Compound	Case	Method	Remark	Transition-state level, with the zero of energy at the separated reactants [eV]	Activation energy from the adsorbed state [eV]	Reaction energy from the separated reactants to the adsorbed products [eV]
amorphous SiO$_2$ film surface with an areal OH density of 4.1/nm²	reaction O-[C3H9Si]* + MoO2Cl2 → O-MoOCl2(O[C3H9Si])* at a full inhibitor layer of hexamethyldisilazane (bound by SiMe3(NHSiMe3) + H* → SiC3H9* + SiC3H11N; 2.8 per nm²), 1.45 nm² periodic slab model	rev-vdW-DF2//r2SCAN+rVV10	not checked against measurements; one patch of a glass that a learned potential made; the slab has a lower form	1.18	1.50	-0.22